Calculated properties

## BiSbTe3 in R3m
PET-OMat-S+D3(BJ) (machine-learned potential) results
atomic volume: 32.9 A^3/atom